| formula | case | functional | remark | result |
|---|---|---|---|---|
| P2 adsorbed on Ru(0001) | - | r2SCAN+rVV10//rev-vdW-DF2 | the same calculation in rev-vdW-DF2 missed its lab check; a pose with a barely broken bond is lower; some starts fell apart, so it may be short-lived | reaction energy of formation from gaseous PH3 and gaseous H2 -3.79 eV |
| atomic hydrogen adsorbed on the Rh(111) surface with 1.3 preadsorbed acetylacetonate ligands per nm² | 1.57 nm² cell, acac: acetylacetonate | r2SCAN+rVV10//rev-vdW-DF2 | the same calculation in rev-vdW-DF2 missed its lab check on clean surfaces; the slab's lower magnetic state isn't used | reaction energy of formation from gaseous H2 -0.62 eV |